Calculated properties

Li2RbF3 in Pbcn | DFT (r2SCAN) | electronic contribution to the dielectric constant from r2SCAN: 2.01